Calculated properties

Q: What does DFT (LDA) give for a Se substitutional on P (Se_P) (site 1 of 6) in Ga7P6As (space group Cm) (1 in 12) (remark: doubtful: it includes the strain energy of another functional's geometry)?
A: The substitution energy E_sub is 0.62 eV.

Q: What does DFT (r2SCAN) give for a neutral vacancy on the Ti sublattice (V_Ti) in a sheet of HfTi2Te6 (36-atom cell)?
A: The theoretical E_LUMO − E_HOMO is 0.000 eV.

Task: estimate the DFT (r2SCAN) result for a Sb substitutional on S (Sb_S) (site 1 of 4) in Mg2Pb5S7 (space group C2/m) (1 in 21).
Answer: a-axis length 7.097 angstrom, lattice constant b 4.053 angstrom, lattice constant c 23.88 angstrom, mean dopant-site bond length (CN = 6) 3.024 angstrom and ΔV_atom/V_atom 1.790 %

Task: estimate the DFT (r2SCAN) result for a C substitutional on Ge (C_Ge) in rhombohedral GeTe (1 in 27).
Answer: a-axis length 4.162 angstrom, lattice constant c 11.04 angstrom, mean dopant-site bond length (CN = 3) 2.301 angstrom and ΔV_atom/V_atom -1.120 %

Task: estimate the DFT (r2SCAN) result for a (10-10)-oriented ScRu3Sn2 surface (space group P-3m1) (11.7 Å film).
Answer: electronic DOS in a window of about ±0.2 eV centered on the Fermi energy 0.532 states/eV per atom

Q: What does DFT-PBEsol give for Cu2Ag4ZnO8 (space group I4/mmm) (remark: doubtful: the cell and its end members may not have kept one structure)?
A: The mixing energy relative to Cu6ZnO8 and Ag6ZnO8 in the Fm-3m structure is 0.264 meV per atom.

Task: estimate the HISS result for the (100) surface of WRh3 (space group Pmmn) (10.8 Å film).
Answer: workfunction 5.12 eV

As measured, undoped Ba3V2O8 (rhombohedral, R-3m) has an optical gap of 4.0 eV (fundamental absorption boundary, optical absorption).
Q: What does DFT-PBEsol give for an Ir substitutional on vanadium (Ir_V) in gurimite (Ba3V2O8) (1 in 8)?
A: The theoretical largest eigenvalue gap in the neighborhood of the Fermi level is 1.730 eV and the theoretical E_LUMO − E_HOMO is 1.297 eV.

Task: estimate the PET-MAD-S 1.6 (machine-learned potential) result for W substituting for Pd (4-fold site) in Pd2Si (space group P31m) (1 in 18).
Answer: substitution energy E_sub 2.56 eV

Task: estimate the hybrid DFT (HSE06) result for a Sb substitutional on Mg (Sb_Mg) in güggenite (MgCu2O3) (1 in 8) (remark: doubtful: the cells may differ in a second way, such as a distortion that only some of them made, so their differences needn't come from the stated change).
Answer: electronic DOS in a window of about ±0.4 eV centered on the Fermi energy 0.261 states/eV per atom

Task: estimate the DFT (r2SCAN) result for neutral Sc on the Rh site (Sc_Rh) (14-fold site) in ScRh4Ga3 (space group R-3m) (32-atom cell, from the pure elements).
Answer: ΔE_f 0.96 eV

Q: What does DFT (LDA) give for Pd6BC (space group P312) (remark: doubtful: it includes the strain energy of another functional's geometry)?
A: The mixing energy relative to Pd3B and Pd3C in the P6322 structure is 0.471 meV per atom.

Task: estimate the BLYP result for LaIr2PdAl4 (space group R-3m).
Answer: electronic DOS in a window of about ±0.2 eV centered on the Fermi energy 0.417 states/eV per atom

Task: estimate the HISS result for the (110) surface of Rh3Co7 (space group Amm2) (3.9 Å film) (remark: doubtful: it includes the strain energy of another functional's geometry).
Answer: surface energy σ 1.58 J m-2

Q: What does rVV10 give for Hf4TeSe3H4I4 (space group R3m)?
A: The ΔE_f is -0.97 eV atom⁻¹.

Task: estimate the DFT (r2SCAN) result for a vanadium substitutional on Mn in LaMnSiN (space group P4/nmm) (1 in 8) (remark: doubtful).
Answer: a-axis length 3.849 angstrom, lattice constant c 8.730 angstrom, mean dopant-site bond length (CN = 4) 2.486 angstrom and ΔV_atom/V_atom 1.455 %